Simulation summary

Task: estimate the VASP (PBE, one k-point) result for Te in 3 µm thick Si doped to 1.5 × 10¹⁵ cm⁻³.
Answer: energy distance from the last level up to the conduction band 0.382 eV and log10 of the dark current density -16.7 A/cm²